DFT results

Task: estimate the DFT-PBE result for scandium niobium oxide (ScNbO4) (Cmmm) (keeping the YNbO4 lattice).
Answer: mean distance to the nearest neighbour 2.066 Å and mean distance from the Sc site to its 6 nearest neighbours 2.215 Å

Q: What does SevenNet-l3i5 (machine-learned potential) give for Cd2 S1 Se1 (P3m1) ((0001) in-plane biaxial strain of +0.75%)?
A: The volume is 28.3 Å³/atom.

Q: What does PBE+D3(BJ) give for barium lead tin oxide (BaPbSn2O6) (Pmm2) (external pressure of 16 GPa)?
A: The volume is 13.2 Å³/atom.

Q: What does DFT-r2SCAN give for NbMo (Imma)?
A: The density of states within about 0.2 eV of the Fermi level is 0.589 states/eV per atom and the mean Fermi velocity is 6.871 10⁵ m/s.